According to DFT-PBEsol, a neutral missing Cu atom (V_Cu) (6-fold site) in zirconium copper phosphide (Zr2Cu2P3) [P-1] (28-atom supercell) has an electronic density of states near the Fermi level (within about 0.4 eV) of 0.361 states/eV per atom.
According to BEEF-vdW, cadmium tin telluride (CdSn3Te4) [P4/mmm] (remark: doubtful) has an electronic density of states near the Fermi level (within about 0.4 eV) of 0.196 states/eV per atom.
At the HISS level, a neutral Al vacancy (4-fold site) in CaCu2Al2 [I4/mmm] (30-atom cell) shows an electronic density of states near the Fermi level (within about 0.4 eV) of 0.384 states/eV per atom.
According to r2SCAN+SOC, MgLa12In3 intermetallic [P4/mmm] has an electronic density of states near the Fermi level (within about 0.4 eV) of 1.233 states/eV per atom.
At the TM level, a neutral Ca-on-Y antisite in CaY2SnN [P4/mmm] (30-atom cell) shows an electronic density of states near the Fermi level (within about 0.4 eV) of 0.380 states/eV per atom.
At the DFT-PBEsol level, Ag4Sn intermetallic [I4/m] shows an electronic density of states near the Fermi level (within about 0.4 eV) of 0.296 states/eV per atom.
According to optB86b-vdW, a neutral Mn-on-V antisite in Ti3VMn4 [P4/mmm] (32-atom cell) (remark: doubtful: the average over energy may be far from the value at the Fermi level itself, and can even change the other way) has an electronic density of states near the Fermi level (within about 0.4 eV) of 0.982 states/eV per atom.
According to DFT-PBEsol, a neutral missing As atom (V_As) in calcium yttrium nickel arsenide (CaYNi2As2) [P-3m1] (24-atom supercell) has an electronic density of states near the Fermi level (within about 0.4 eV) of 0.602 states/eV per atom.
At the SG4 level, Hf4SbAs [Cmcm] shows an electronic density of states near the Fermi level (within about 0.4 eV) of 0.592 states/eV per atom.
According to vdW-DF2, cobalt nickel silicide (Co2Ni3Si10) [I4/mmm] has an electronic density of states near the Fermi level (within about 0.4 eV) of 0.242 states/eV per atom.
At the DFT-PBEsol level, a Ru-for-Ta substitution (Ru_Ta) in tantalum niobium vanadium nitride (TaNbV2N4) [P-6m2] (1-in-4 replacement) shows an electronic density of states near the Fermi level (within about 0.4 eV) of 0.370 states/eV per atom.
At the DFT-r2SCAN level, a neutral Al antisite on the Ni site (Al_Ni) in Ru2CoNi2Al5 intermetallic [P4/mmm] (40-atom supercell) shows an electronic density of states near the Fermi level (within about 0.4 eV) of 0.407 states/eV per atom, a spin polarization near E_F of 8.83 % and a largest on-site spin moment of 0.817 μB.
At the DFT-r2SCAN level, an Ag-for-Ni substitution (Ag_Ni) (next to 10 Cu and 2 Ni) in Ni5Cu7 intermetallic [C2/m] (1-in-15 replacement) shows an electronic density of states near the Fermi level (within about 0.4 eV) of 1.008 states/eV per atom.
According to r2SCAN+rVV10, Ag substituting for Ir (4-fold site) in La2Ir3CuP4 [C222] (1 in 9) has an electronic density of states near the Fermi level (within about 0.4 eV) of 0.334 states/eV per atom.
According to DFT-r2SCAN, Sc6As4SeS [C2] has an electronic density of states near the Fermi level (within about 0.4 eV) of 0.327 states/eV per atom and a mixing enthalpy with respect to C2/c Sc3As2Se and C2/c Sc3As2S of 0.898 meV atom⁻¹.
At the DFT-PBEsol level, a neutral missing Ca atom (V_Ca) in CaLa2Pd2 intermetallic [P4/mbm] (30-atom supercell) shows an electronic density of states near the Fermi level (within about 0.4 eV) of 0.839 states/eV per atom.
At the DFT-PBEsol level, an Ag-for-Ir substitution (Ag_Ir) (6-fold site) in manganese iridium germanide (Mn4Ir7Ge6) [Im-3m] (1-in-14 replacement) (remark: not the ground state) shows an electronic density of states near the Fermi level (within about 0.4 eV) of 0.580 states/eV per atom, a spin polarization near E_F of 13.86 %, a total magnetic moment per cell of 32.71 μB and a largest on-site spin moment of 3.827 μB.
At the DFT-r2SCAN level, a Rh-for-Co substitution (Rh_Co) in MgLa2Co2 intermetallic [P4/mbm] (1-in-12 replacement) shows an electronic density of states near the Fermi level (within about 0.4 eV) of 0.937 states/eV per atom, a spin polarization near E_F of -33.84 %, a total magnetic moment per cell of 9.385 μB and a largest on-site spin moment of 1.644 μB.
According to DFT-r2SCAN, a neutral Nb vacancy (site 1 of 3) in Nb5W2 [I4/mmm] (35-atom cell) has an electronic density of states near the Fermi level (within about 0.4 eV) of 0.944 states/eV per atom.
At the mBEEF level, Ta2Sn4Pt2PSe15 [P3m1] (two solute atoms far from each other) shows an electronic density of states near the Fermi level (within about 0.4 eV) of 0.293 states/eV per atom.
At the r2SCAN+SOC level, Mg5In2Ga intermetallic [C2/m] shows an electronic density of states near the Fermi level (within about 0.4 eV) of 0.342 states/eV per atom.
According to DFT-r2SCAN, a neutral missing Fe atom (V_Fe) (next to 8 Fe, 2 Ni and 2 Pt) in Fe9PtPdNi intermetallic [Pm] (24-atom supercell) has an electronic density of states near the Fermi level (within about 0.4 eV) of 0.746 states/eV per atom, a spin polarization near E_F of -64.30 %, a total magnetic moment per cell of 51.31 μB and a largest on-site spin moment of 3.024 μB.
At the DFT-r2SCAN level, a neutral missing N atom (V_N) (site 1 of 2) in scandium titanium nitride (ScTi5N6) [C2/m] (36-atom supercell) shows an electronic density of states near the Fermi level (within about 0.4 eV) of 0.391 states/eV per atom.
According to r2SCAN+SOC, a Ti-for-W substitution (Ti_W) in tantalum tungsten nitride (Ta2WN3) [P3] (1-in-6 replacement) has an electronic density of states near the Fermi level (within about 0.4 eV) of 0.303 states/eV per atom.
According to DFT-r2SCAN, Zr5NbC6 [C2/m] has an electronic density of states near the Fermi level (within about 0.4 eV) of 0.182 states/eV per atom.
At the r2SCAN+SOC level, YIrGe [Pnma] shows an electronic density of states near the Fermi level (within about 0.4 eV) of 0.367 states/eV per atom.
According to r2SCAN+SOC, ZrMoSeTe3 [P3m1] has an electronic density of states near the Fermi level (within about 0.4 eV) of 0.336 states/eV per atom.
At the DFT-PBEsol level, Zr4NbZn3 intermetallic [P4/mmm] shows an electronic density of states near the Fermi level (within about 0.4 eV) of 0.860 states/eV per atom, a G_H of 40.60 GPa, an E_VRH of 109.2 GPa, a single-crystal elastic constant C11 of 148.0 GPa, a single-crystal elastic constant C12 of 114.2 GPa and a single-crystal elastic constant C13 of 98.63 GPa.
According to DFT-r2SCAN, a Mn-for-Ru substitution (Mn_Ru) in strontium ruthenium nickel oxide (SrRuNiO6) [P312] (12.5% Mn doping) has an electronic density of states near the Fermi level (within about 0.4 eV) of 0.317 states/eV per atom, a spin polarization near E_F of 90.95 %, a total magnetic moment per cell of 15 μB and a largest on-site spin moment of 2.236 μB.
According to rev-vdW-DF2, a neutral La vacancy in La2Zn7Ga [P-4m2] (30-atom cell) has an electronic density of states near the Fermi level (within about 0.4 eV) of 0.534 states/eV per atom.
According to PBEsol+SOC, W substituting for Ni (site 1 of 2) in BaNi4O8 [R-3m] (25% W) has an electronic density of states near the Fermi level (within about 0.4 eV) of 0.374 states/eV per atom, a total magnetic moment per cell of 3.993 μB, a largest on-site spin moment of 0.946 μB and a largest orbital moment magnitude on any atom of 0.069 μB.
According to r2SCAN+SOC, zirconium tantalum tungsten carbide (Zr3TaWC5) [Cm] has an electronic density of states near the Fermi level (within about 0.4 eV) of 0.252 states/eV per atom.